Computed values

According to scalar-relativistic r²SCAN, an isolated neutral Cr–Ag atom pair (lowest electronic state found, positive if the Ag end is positive) has a net electric dipole at a pair distance of 0.6 Å of -2.75 D, a net electric dipole at a pair distance of 0.7 Å of -2.25 D, a net electric dipole at a pair distance of 0.8 Å of -2.24 D, a net electric dipole at a pair distance of 0.9 Å of -2.44 D, a net electric dipole at a pair distance of 1 Å of -2.61 D and a net electric dipole at a pair distance of 1.1 Å of -2.62 D. According to r²SCAN+rVV10//rev-vdW-DF2, bond cleavage in Mo(NH$_{3}$)F$_{6}$* yielding Mo(NH$_{3}$)F$_{5}$* and F* on the Mo/N-terminated (001) facet of β-phase Mo$_{2}$N (remark: the same calculation in rev-vdW-DF2 missed its lab check; may include the slab's own magnetism; the program warned about an electronic state) has an activation energy from the adsorbed reactant of 0.21 eV. According to r²SCAN+rVV10, wurtzite AlN with Zn on 6.25% of the cation sites and compensating vacancies on 2.08% of the N sites (stress-free, one quasi-random Al45Zn3N47 cell, lowest unconstrained path found for polarization reversal in 48 formula units) has a V$_{TS}$ per cation of 21.46 Å³, a c/a (TS) of 1.614 and a calculated bandgap (at the transition state) of 1.54 eV. According to HISS, a Si dangling bond (backed by three O) near the interface of SiO2 on Si0.75Ge0.25(001) strained to Si (3.6 Å into the amorphous SiO2 from interface 2, total charge 0, reaction: Si-H → bare Si + H on a nearby anion) (remark: one path at one site in one model; the same calculation in HSE06 missed its lab check) has a barrier for the forward reaction of 4.07 eV, an E$_{TS}$ − E$_{FS}$ of 1.38 eV and a ΔE$_{rxn}$ of 2.69 eV. According to scalar-relativistic r²SCAN, an isolated neutral Ni–Sr atom pair (lowest electronic state found) has an energy of the second-lowest electron configuration found relative to the lowest at r = 0.4 Å of 0.70 eV, an energy of the second-lowest electron configuration found relative to the lowest at r = 0.45 Å of 0.19 eV, an energy of the second-lowest electron configuration found relative to the lowest at r = 0.5 Å of 0.72 eV, an energy of the second-lowest electron configuration found relative to the lowest at r = 0.6 Å of 0.04 eV, an energy of the second-lowest electron configuration found relative to the lowest at r = 1.3 Å of 0.99 eV and an energy of the second-lowest electron configuration found relative to the lowest at r = 1.4 Å of 0.99 eV. At the B2GP-PLYP-D3(BJ)//ωB97X-D3(BJ) level, the gas-phase dissociative electron attachment e⁻ + borazine → H5B3N3 (SMILES [B]1NBNBN1) + H⁻ (remark: not checked against measurements) shows a 0 K thermochemical limit for the reaction of 4.02 eV. According to r2SCAN, the (Te$_{\mathrm{Si}}$–B$_{\mathrm{Si}}$) defect complex in diamond cubic Si (space group Fd-3m) (charge +1, C3v symmetry, local vibrational mode: the only one, 2-fold degenerate) has a proportion of the vibrational mode's kinetic energy localised on the boron of the defect of 0.79, a mode KE fraction on one Si at 2.08 Å from defect B (max. of 3 values) of 0.07, a 2nd highest kinetic energy distribution (KED) fraction among the 3 silicon atoms 2.08 Å from the defect's boron of 0.07 and a kinetic energy fraction of the mode localised on the 3rd largest contributor of the 3 Si neighbours at 2.08 Å from the defect B of 0.06. According to PBEsol, tetragonal (P42/nmc) ZrO$_{2}$ with uncompensated O vacancies on 3.12% of the O sites (clamped to the polar phase's (001) plane at 0% biaxial strain, in its own lowest orientation, Zr32O62 cell) (remark: the same calculation in r2SCAN+rVV10 missed its lab check) has a mean static relative permittivity at constant strain of 57.5, an ε$_{⊥}$ at constant strain (4-fold axis in-plane) of 76.8, a lowest principal static dielectric constant at constant strain of 19.5, a middle eigenvalue of the static dielectric tensor at fixed strain of 74.6 and a largest principal static ε$_{r}$ at constant strain of 78.3. According to one-shot HSE06 on r²SCAN+rVV10 orbitals and geometries, a free-standing Hf$_{0.5}$Zr$_{0.5}$O$_{2}$ slab (parent phase: polar orthorhombic Pca21, orientation: (100), cation layers: 6) (polar axis c, Hf and Zr in alternate planes, with 1 HCl taken up on each face per 26 Å² cell) (remark: this method missed its lab check; sensitive to the arrangement of H; the k-mesh can miss a band edge) has an IP (bulk VBM, P⁺ surface) of 9.09 eV and a bulk-referenced IP on the negative side of the polarization of 9.31 eV. At the scalar-relativistic r²SCAN level, an isolated neutral Fe–Mo atom pair (lowest electronic state found, spin-unrestricted) shows an expectation value of the S² operator with the atoms 0.25 Å apart of 0.00, an expectation value of the S² operator with the atoms 0.3 Å apart of 0.00, an expectation value of the S² operator with the atoms 0.35 Å apart of 0.00, an expectation value of the S² operator with the atoms 0.4 Å apart of 0.00, an expectation value of the S² operator with the atoms 0.45 Å apart of 0.00 and an expectation value of the S² operator with the atoms 0.5 Å apart of 0.00. According to HSE06-D3(BJ)//r²SCAN+rVV10, the reaction O-H* + WF6 → O-WF5* + HF (first ligand exchange) on hydroxylated (101) surface of α-cristobalite SiO$_{2}$, 4.9 OH nm⁻², all single silanols (1.63 nm² cell) (remark: not checked against measurements) has an adsorption energy before reaction, E(adsorbed) − E(separated) of -0.40 eV, an energy change on going from the separated reactants to the separated products of -0.31 eV, an E(separated products, best site found) − E(separated reactants) of -0.37 eV, a reaction energy to the adsorbed product state, referenced to the separated reactants, before desorption of -0.36 eV and a product desorption energy of 0.05 eV. At the DD-r²SCAN + one-dimensional multiphonon theory with HSE06 coupling level, W$_{\mathrm{Hf}}$ in m-HfO$_{2}$ (net spin 2 μB at charge -2 and 1 μB at charge -3, in a metastable form at charge -3) (remark: one charge is never the lowest (negative U); the same atoms are lower as another defect; such values missed their lab check badly, and real capture can be far faster) shows an electron capture cross-section σ$_{n}$ at 300 K via direct multiphonon emission, defect charge q = -2 before capture of 4.1e-20 cm².